Computed values

Ta2Mo5 [R-3m] by PBEsol -> heat of formation -0.1 eV per atom
KScNb2O6 [I-42m] by r²SCAN -> density of electronic states g(E) within roughly 0.2 eV on either side of the Fermi level 0.597 states/eV per atom
SnLi2GeSe4 [Cm] by PBEsol -> calculated energy gap 1.3 eV
Zn2Sn2PbTe5 [I4mm] by r2SCAN-L -> density of electronic states g(E) within roughly 0.2 eV on either side of the Fermi level 0.157 states/eV per atom
1T-TiSe2 [P-3m1], +1.5% uniaxial strain along [1-100] by r2SCAN+D3(BJ) -> unit-cell edge length a 3.575 angstrom, cell length c 6.001 angstrom, density 5.193 g/cm^3, average distance from each atom to its closest neighbor 2.547 angstrom, shortest Se–neighbor distance in the first coordination shell 2.547 angstrom, longest Se–X distance (X = first-shell neighbor) 2.560 angstrom [measured: unstrained TiSe2 (hexagonal, P-3m1): a = 3.53 Å, density = 5.26 g/cm³]
Mg2ScWO6 [R3], R3 order with 12% unlike pairs by SOGGA (remark: doubtful: it includes the strain energy of another functional's geometry) -> heat of formation -2.5 eV per atom
C5As4 [R3c] by HSE06 -> calculated energy gap 2.7 eV
Al2Sc2YN5 [C2/m], +0.5% (001) biaxial strain by HSE06 -> calculated energy gap 1.9 eV